Computed values

With r2SCAN+rVV10, we obtain for Sr5P4 (Cmce) an energy above hull of 0.0 meV/atom, a cohesive energy of 3.96 eV/atom and a density of 3.77 g/cm³. With DFT (r2SCAN), we obtain for IrRhZr2 (Cmcm) a nearest neighbours (Zr–Ir) of 2.71 Å and a nearest neighbours (Zr–Rh) of 2.75 Å. Calculations on C5H12CuN2O4 (P-1) with hybrid DFT (HSE06) yield a theoretical least direct gap of 3.97 eV. With DFT (r2SCAN), we obtain for PtNi4Mn (Cmmm) a states at the Fermi level per eV per atom of its element (Mn 3d) of 0.23, a states at the Fermi level per eV per atom of its element (Ni 3d) of 0.76 and a states at the Fermi level per eV per atom of its element (Pt 5d) of 0.30. With DFT (r2SCAN), we obtain for Hf2InN (R-3m) a nearest neighbours (Hf–N) of 2.25 Å and a nearest neighbours (Hf–In) of 3.09 Å. With r2SCAN+rVV10, we obtain for Ba2PoI2 (P-3m1) an electron mass (in the ab plane) of 0.48 m_e and an electron mass (along c) of 0.55 m_e. With r2SCAN+U, we obtain for RbUV2O8 (P-3m1) an electron density of states mass of 2.9 m_e, an effective density of conduction states at 300 K of 1.2e+20 per cm³, a distance to the next conduction band of its spin of 0.00 eV, a distance to the conduction bottom of the other spin of 0.27 eV, a hole density of states mass of 26 m_e and an effective density of valence states at 300 K of 3.4e+21 per cm³. Calculations on IrCoV2 (P4/mmm) with DFT (r2SCAN) yield a field gradient Vzz (V) of -1.51 ×10²¹ V/m², a field gradient's asymmetry (V) of 0.88, a quadrupole coupling size (V) of 1.89 MHz, a highest NQR line (V) of 0.372 MHz, a field gradient Vzz (Co) of 2.39 ×10²¹ V/m² and a field gradient's asymmetry (Co) of 0.00. Calculations on Ga2MgGe2 (P-3m1) with hybrid DFT (HSE06) yield a theoretical band gap of 0.00 eV. Calculations on Fe2Sc3Si3 (Cmcm) with r2SCAN + spin-orbit coupling yield a magnetic anisotropy constant of 0.16 MJ/m³ and a magnetic anisotropy energy of 0.063 meV per magnetic atom. Calculations on PaInBa2O6 (Fm-3m) with DFT (r2SCAN) yield a theoretical least direct gap of 3.67 eV and a theoretical band gap with spin-orbit coupling of 3.33 eV. With DFT (r2SCAN), we obtain for PuMgPbO6 (P-31c) a mean Bader basin volume (Pb) of 17.1 Å³, a mean Bader basin volume (Mg) of 4.7 Å³, a mean Bader basin volume (Pu) of 13.1 Å³ and a mean Bader basin volume (O) of 14.3 Å³. With DFT (r2SCAN), we obtain for GaPbTlF6 (P312) a formation energy of -2.55 eV per atom. With DFT (r2SCAN), we obtain for CoMnCrSi (F-43m) an interband ε2 (3 eV) of 22 and an interband ε2 (5 eV) of 9.6. With r2SCAN+U, we obtain for CrNaF6 (P-1) a hole mass (at 7° from a) of 8.3 m_e and a hole mass (at 20° from the normal to the ac plane) of 14 m_e. Calculations on Ca4P2O (I4/mmm) with hybrid DFT (HSE06) yield a theoretical least direct gap of 2.30 eV and a theoretical band gap with spin-orbit coupling of 2.04 eV.